Computed values

We ran DFT-PBEsol on wurtzite Al0.67Sc0.33N with Ga on 8.33% of the cation sites ((0001) film at -2% biaxial strain, one quasi-random Al28Sc16Ga4N48 cell) (remark: not checked against measurements) and found that its longitudinal sound speed along c at open circuit is 8.65 km/s.
When the reaction [C2H3O2]* + AlMe3 → Me* + [C2H3O2]AlMe2 (AlMe3 = trimethylaluminium) at a full inhibitor layer of acetic acid (bound by AcOH + OH* → C2H3O2* + H2O; 3.4 per nm²) on a-SiO2 (4.1 OH/nm²) (cell footprint 1.45 nm², gas pressure set to 10 Pa) is calculated with transition-state theory on rev-vdW-DF2//r²SCAN+rVV10 (remark: not checked against measurements; from a constrained structure, not a true saddle; one patch of a glass that a learned potential made; the slab has a lower form; with estimated vibrations), the log10 of the rate constant of the reaction from the adsorbed state in s⁻¹ (250 °C) is 1.5.
When the gas-phase DEA channel GeH(OH)3 + e⁻ → GeH(OH)2⁻ + OH is calculated with ωB97M-V//ωB97X-D3(BJ) (remark: not checked against measurements), the thermochemical threshold energy at 0 K is 2.51 eV.
We ran PBE0-D3(BJ) on the gas-phase reaction GeF4(OMe2) → GeF4 + Me2O and found that its Ge-O distance to the leaving ligand in the reactant is 2.201 Å, its total Wiberg-Mayer bond order to the leaving ligand is 0.26, its relaxed force constant of the bond that breaks is 36 N/m, its Bader charge on the leaving ligand in the reactant is 0.09 e and its electronic dissociation energy to unrelaxed fragments is 95 kJ/mol.
We ran scalar-relativistic Hartree-Fock on a free pair of neutral lithium and nickel atoms (lowest-energy state found, with respect to the isolated atoms) (remark: not checked against measurements) and found that its interaction energy (1.3 Å apart) is 6.543 eV, its interaction energy (1.4 Å apart) is 5.039 eV, its interaction energy (1.5 Å apart) is 3.970 eV, its interaction energy (1.6 Å apart) is 3.188 eV and its interaction energy (1.8 Å apart) is 2.179 eV.
We ran LDA on r²SCAN+rVV10 geometries on a free-standing (001) slab of polar orthorhombic (Pca21) Hf0.5Zr0.5O2 with 6 cation layers (c is the polar axis, cation planes alternate between Hf and Zr, top and bottom surfaces each gain 1 NH3 per cell (26 Å²), face names follow the as-cut polarization) (remark: not checked against measurements; the film left that phase as it relaxed, and what it became depends on the search; sensitive to the arrangement of H) and found that its vacuum level at the polarization's positive face minus that at its negative face is 0.03 eV.
When Pt 4-atom cluster supported on TiN(111) with a complete O layer occupying the next layer of N sites (lowest-energy structure found, unreacted with the surface) is calculated with DFT-PBEsol (remark: the same calculation in r2SCAN+rVV10 missed its lab check; a larger cell may hold a lower, longer shape; rests on an intact structure that is metastable against reacting with the surface; the program warned about an electronic state; an idealized termination), the binding energy per atom against free atoms (positive if bound) is 3.88 eV.
When a lithium-for-aluminum substitution (Li_Al) in wurtzite AlN (defect conc. 1E20/cm³, zero charge, 2 unpaired e⁻, temp. 300 K, relaxation-time approx.) is calculated with r²SCAN + T-matrix and Boltzmann transport (remark: this method missed its lab check; leaves out scattering by the defect's spin or reorientation; the change in the bonds probably reaches beyond the atoms calculated; rough, as its electronic state depends on the k-points), the phonon frequency (below which 50% of the heat is carried) is 3.2 THz and the phonon mean free path (below which 50% of the heat is carried) is 450 nm.
We ran harmonic transition-state theory on r²SCAN+rVV10//rev-vdW-DF2 on the reaction [CH3][N]1[Si]2[N]([CH3])[C]12[CH3]* → cyclo[C(CH3)N(CH3)SiN(CH3)]* on Ru(10-11) (remark: the same calculation in rev-vdW-DF2 missed its lab check on barriers; a bond is so stretched that an adsorbate may be little more than its pieces; the barrier may be far too high, as the path may not begin at the reactant's lowest pose; further bonds break past the saddle) and found that its log10 of the forward rate constant in s⁻¹ (200 °C) is 6.7, its log10 of the forward rate constant in s⁻¹ (300 °C) is 7.9 and its log10 of the forward rate constant in s⁻¹ (400 °C) is 8.8.
When the gas-phase protolysis Ru(C2H5)Cp(CO)2 + N2H4 → Ru(NH2NH)Cp(CO)2 + C2H6 is calculated with ωB97X-D3(BJ), the activation entropy at 298 K and 1 bar (from separated reactants, singlet path) is -174.3 J/(mol K) and the zero-point contribution to the activation enthalpy (from separated reactants, singlet path) is -11.2 kJ/mol.
When the gas-phase reaction WO2I2 → WOI2 + O is calculated with a collision-limit estimate on PBE0-D3(BJ) with Lindemann falloff (remark: not checked against measurements), the log10 of an upper bound on the rate constant in s⁻¹ (300 °C, in 100 Pa of N2) is -41.6.
We ran PBEsol ΔSCF on r²SCAN+rVV10 geometries on a Cl atom (in Cl3W; bonded to W, and to 2 Mo of the surface; Cl-W 2.44 Å, Cl-surface Mo 2.60 to 2.65 Å) of the adsorbed product of the step WCl4* → WCl3* + Cl* (earlier: WCl5 dissociates at its bond to Cl) on bare Mo(110) (coverage 0.89 per nm²) (remark: not checked against measurements; the product may have lower forms) and found that its core-level Cl 2p3/2 binding-energy shift (relative to Cl bonded to H in gaseous HCl, after adding the adsorbate-free surface's work function) is -2.90 eV.
We ran rev-vdW-DF2 on an antiparallel-stacked PtSe2 bilayer (interlayer sliding, AbC AcB → AbC BaC) (ε_biaxial = -4%, registry given bottom first, anions in caps) (remark: not checked against measurements; sensitive to the choice of valence shells) and found that its energy of a shear domain wall (Frenkel-Kontorova model) is 0.780 eV/nm, its energy of a tensile domain wall (Frenkel-Kontorova model) is 1.359 eV/nm and its width of a tensile domain wall (Frenkel-Kontorova model) is 4.99 nm.
When SiMe3(OMe) adsorbed on bare RuO2(110) (coverage 0.85 per nm², intact) is calculated with rev-vdW-DF2 (remark: the same calculation in r2SCAN+rVV10 missed its lab check; at best metastable, as a reacted form is lower in r2SCAN+rVV10), the adsorption energy (negative if bound) is -1.77 eV.
We ran PBEsol on rescaled r²SCAN geometries on the V_Ta–Cl complex in TaN in P-62m, hexagonal (lowest-energy Ta site, Cl coordinated by 1 Ta and 6 N, vacancy formation energy included, Cl from HCl with H2 released, Ta referenced to the pure element) (remark: not checked against measurements) and found that its solution energy (without zero-point energy) is 6.72 eV and its solution energy (with zero-point energy from r2SCAN) is 6.73 eV.
We ran LAK on r²SCAN geometries on an In atom (bonded to 6 O; 3.86 Å from the defect) at interstitial H (charge -1; as H on metal; nearest metals Zn at 1.6 Å, In at 2.1 Å, In at 3.1 Å, In at 3.6 Å and Zn at 3.6 Å) in amorphous In-Zn-O with In:Zn = 2:1 (remark: such values missed their lab check, which had only other elements; a learned potential made the glass; usually not the lowest form at this charge) and found that its quadrupole coupling C_Q of ¹¹⁵In is -267 MHz.
When the Ti vacancy at the C54-TiSi2(111) surface with Si termination (ideal cut, with a the shortest axis and c the longest) is calculated with DFT-r2SCAN (remark: not checked against measurements; a lower path may exist; uses lower magnetic states in which it wasn't relaxed; another, rearranged cut of this plane is lower), the Vineyard attempt frequency (along [-110]) is 840 THz and the magnitude of the saddle's imaginary frequency (along [-110]) is 2.2 THz.
When Br substituting for one Rh atom at a depth of 4.3 Å in Rh(111) is calculated with BEEF-vdW on rescaled rev-vdW-DF2 geometries (remark: the same calculation in rev-vdW-DF2 missed its lab check on pure metals), the substitution energy (Br taken from gaseous HBr minus ½ H2, Rh returned to solid Rh) is 3.22 eV.
When solid In2(C4H10N2O2)(iPr)4 (C4H10N2O2 has SMILES CN([O-])CCN(C)[O-]) (molecular crystal, space group P-1, 2 formula units per primitive cell, hypothetical packing copied from the Ga analogue) is calculated with rev-vdW-DF2 (remark: the real compound may be bridged, and far less volatile), the density is 1.560 g/cm³.
We ran RPBE-D3//r²SCAN+rVV10 on clean alpha-phase Al2O3(0001) substrate after C2H2 adsorption (molecular adsorption, coverage 0.73 nm⁻²) and found that its adsorption energy (negative if bound) is -0.90 eV.
When the product complex of the gas-phase ligand exchange Ru(Me-amd)2(CO)2 + AlH3 → RuH(Me-amd)(CO)2 + AlH2(Me-amd) (singlet; Me-amd: N,N'-dimethylacetamidinate) is calculated with ωB97X-D3(BJ), the Ru-N distance (bond that the reaction breaks) is 2.20 Å, the Ru-N Mayer bond order (bond that the reaction breaks) is 0.58, the Al-H distance (bond that the reaction breaks) is 3.50 Å, the Al-H Mayer bond order (bond that the reaction breaks) is 0.00, the Ru-H distance (bond that the reaction forms) is 1.58 Å and the Ru-H Mayer bond order (bond that the reaction forms) is 0.92.
We ran HSE06 on r²SCAN geometries on an In atom (with a share of the trapped electrons; neighbours O at 2.18, 2.19, 2.20 and 2.25 Å; nearest metal In at 3.04 Å; 2.29 Å from the defect) at interstitial H (charge -1; as a hydroxyl; nearest metals In at 2.3 Å, In at 2.6 Å, In at 2.7 Å, In at 2.8 Å and In at 3.0 Å) in In2O3 in the amorphous state (remark: such values missed their lab check, which had only other elements; a learned potential made the glass; it may ionize in a larger cell; metals trap two of the electrons, and in HSE06 such forms are almost never as stable as charge +1; includes a lasting rearrangement of the glass) and found that its quadrupole coupling C_Q of ¹¹⁵In is -119 MHz and its field-gradient asymmetry η is 0.57.
We ran HSE06 ΔSCF on r²SCAN geometries on a Zn atom (with a share of the trapped electrons; neighbours O at 1.97, 1.97 and 2.07 Å; nearest metal Zn at 2.52 Å; 2.16 Å from the defect) at interstitial H (charge -1; as a hydroxyl; nearest metals Zn at 2.2 Å, Zn at 2.4 Å, Zn at 2.4 Å, Zn at 2.4 Å and Zn at 2.4 Å) in amorphous In-Zn-O with In:Zn = 1:3 (remark: not checked against measurements; a learned potential made the glass; it may ionize in a larger cell; metals trap two of the electrons, and in HSE06 such forms are almost never as stable as charge +1; without the cell's charged background, about 0.2 eV higher per unit of positive charge) and found that its core-level Zn 2p binding-energy shift (relative to its element's mean in the defect-free film) is -0.33 eV.
We ran r²SCAN+rVV10 on the reaction Ru(tmm)(CO)3 → Ru(tmm)(CO)2* + CO (Ru(tmm)(CO)3 = tricarbonyl(trimethylenemethane)ruthenium) at a full inhibitor layer of HCOOH (bound by HCOOH + NH2* → CHO2* + NH3; 4.3 per nm²), less one molecule per cell, on a-Si3N4 with 4.3 NH2/nm² and 4.3 NH/nm² (1.16 nm² surface unit cell) (remark: an unconfirmed saddle; one patch of a glass that a learned potential made; the slab has a lower form) and found that its Bader charge of the reacting N atom at the transition state is -1.93 e, its Bader charge of the reacting Ru atom at the transition state is 0.86 e and its Bader charge of the reacting C atom at the transition state is 1.11 e.
We ran RPBE on r²SCAN geometries on vacancy-assisted platinum migration in MoSi2 in I4/mmm, tetragonal (occupying the Mo lattice site, associated with a missing Mo atom) (remark: the same calculation in r2SCAN missed its lab check; may not be converged with the cell's size; an upper bound) and found that its activation energy of diffusion at a fixed vacancy concentration is 5.49 eV.
When gaseous VCl3(OEt) (name: trichloro(ethoxo)vanadium) is calculated with B2GP-PLYP-D3(BJ)//ωB97X-D3(BJ) (remark: not checked against measurements), the vertical ionization energy is 7.87 eV, the adiabatic ionization energy is 7.67 eV, the vertical electron affinity is 2.33 eV, the adiabatic electron affinity is 2.95 eV and the anion vertical detachment energy is 3.39 eV.
We ran DD-PBE0 on self-trapped holes (a peroxide at charge +2) in amorphous In-Ga-Zn oxide (In:Ga:Zn = 2:3:1) (on atoms within a few Å of an O site at the top of the valence band, originally bonded to Ga at 1.79 Å, In at 2.06 Å) (remark: a learned potential made the glass; not checked against measurements, and a related check on crystals missed; a single hole may be bound too weakly; one site in one model; includes a lasting rearrangement of the glass) and found that its transition level below conduction band (+2/+1) is 1.42 eV, its transition level below conduction band (+1/0) is 2.35 eV, its transition level above valence band (+2/+1) is 2.27 eV and its transition level above valence band (+1/0) is 1.34 eV.
When H⁺ fragment ion production via e⁻ + AsH(SiH3) → As(SiH3) + H⁺ + 2e⁻ in the gas phase is calculated with B2GP-PLYP-D3(BJ)//ωB97X-D3(BJ) (remark: not checked against measurements), the thermochemical threshold energy at 0 K is 16.42 eV.
We ran r²SCAN-D4//ωB97X-D3(BJ) on the gas-phase dissociative ionization e⁻ + InMe(NEt2) → InMe + NEt2⁺ (rearranged) + 2 e⁻ (remark: not checked against measurements) and found that its thermochemical threshold energy at 0 K is 6.31 eV.
When a Ga atom (bonded to 5 O; 3.48 Å from the defect) at an O vacancy holding two H (charge +2; as one H on metal and a hydroxyl; the missing O was bonded to 3 Ga; nearest metals Ga at 1.8 Å, Ga at 1.9 Å, Ga at 2.4 Å, Ga at 3.1 Å and Ga at 3.5 Å) in Ga2O3 in the amorphous state is calculated with LAK on r²SCAN geometries (remark: such values missed their lab check; a learned potential made the glass), the quadrupole coupling C_Q of ⁷¹Ga is -16.7 MHz.
We ran harmonic transition-state theory on r²SCAN+rVV10//rev-vdW-DF2 on the reaction CNH2* → NH2* + C* on Si-terminated IrSi(011) (axes b < a < c) (remark: the same calculation in rev-vdW-DF2 missed its lab check on barriers) and found that its log10 of the forward rate constant in s⁻¹ (200 °C) is -1.1, its log10 of the forward rate constant in s⁻¹ (300 °C) is 1.3, its log10 of the forward rate constant in s⁻¹ (400 °C) is 3.0 and its log10 of the backward rate constant in s⁻¹ (300 °C, per site at unit coverages) is 2.5.
When gaseous ZnCpEt (name: (cyclopentadienyl)(ethyl)zinc) is calculated with B2GP-PLYP-D3(BJ)//ωB97X-D3(BJ) (remark: not checked against measurements; the ion is at best metastable), the adiabatic electron affinity (the anion is rearranged) is -0.15 eV and the anion vertical detachment energy (the anion is rearranged) is 0.83 eV.